DFT results

[HSE06] Na4VS4 (space group I-42m): computed electronic band gap = 2.03 eV
[HSE06] monoclinic LiBa2GeH (space group P2_1/m): computed electronic band gap = 0.68 eV
[r2SCAN] trigonal Ba3SrIr2O9 (space group P-3m1): computed electronic band gap = 0.00 eV
[HSE06] orthorhombic Be2Te7Cl6 (space group Pnnm): computed electronic band gap = 1.80 eV
[HSE06] trigonal Ba2SrBi2 (space group P-3m1): computed electronic band gap = 0.54 eV
[HSE06] Ba10Cu5O17 (space group P-1): computed electronic band gap = 1.08 eV
[r2SCAN] tetragonal NbPd5Ag2 (space group I4/mmm): computed electronic band gap = 0.00 eV
[HSE06] Tl4Y3NpS8 (space group R-3m): computed electronic band gap = 2.07 eV
[r2SCAN] Li2LaTcN4 (space group Pmn21): computed electronic band gap = 2.20 eV
[HSE06] trigonal NaAgHfCl6 (space group P-31c): computed electronic band gap = 4.45 eV
[HSE06] hexagonal W7MoSe16 (space group P-6m2): computed electronic band gap = 1.48 eV
[HSE06] rhombohedral CeZnPN (space group R-3m): computed electronic band gap = 1.17 eV